Calculated properties

Calculations on Ho2Pt6B (R-3m, rhombohedral) with phonons alone in r2SCAN, at 300 K yield an electron MFP at room temperature from r²SCAN of 9.5 nm.

Calculations on Hf2Ge (I4/mcm, tetragonal) with phonons alone in r2SCAN, at 300 K yield an electron MFP at room temperature from r²SCAN of 9.6 nm.

Calculations on La2Pd3Al2 (Cmcm, orthorhombic) with phonons alone in r2SCAN, at 300 K yield an electron MFP at room temperature from r²SCAN of 4.7 nm.

With phonons alone in r2SCAN, at 300 K, we obtain for ThMgCd4 (P6/mmm, hexagonal) an electron MFP at room temperature from r²SCAN of 7.3 nm.

With phonons alone in r2SCAN, at 300 K, we obtain for ScPt2In2 (Pmmn, orthorhombic) an electron MFP at room temperature from r²SCAN of 6.0 nm.

Calculations on ZrNb2C3 (Immm, orthorhombic) with phonons alone in r2SCAN, at 300 K yield an electron MFP at room temperature from r²SCAN of 4.3 nm.

With phonons alone in r2SCAN, at 300 K, we obtain for HfVB4 (P6/mmm, hexagonal) an electron MFP at room temperature from r²SCAN of 11.5 nm.

Calculations on Tb2Ni3Si5 (Ibam, orthorhombic) with phonons alone in r2SCAN, at 300 K yield an electron MFP at room temperature from r²SCAN of 11.5 nm.

Calculations on YHf3Ir2 (Fmm2, orthorhombic) with phonons alone in r2SCAN, at 300 K yield an electron MFP at room temperature from r²SCAN of 3.4 nm.

With phonons alone in r2SCAN, at 300 K, we obtain for CaIn7 (Fm-3m, cubic) an electron MFP at room temperature from r²SCAN of 4.6 nm.

With phonons alone in r2SCAN, at 300 K, we obtain for Sm3Cu4Ge4 (Immm, orthorhombic) an electron MFP at room temperature from r²SCAN of 13.8 nm.

With phonons alone in r2SCAN, at 300 K, we obtain for NdMg (Pm-3m) an electron MFP at room temperature from r²SCAN of 2.9 nm.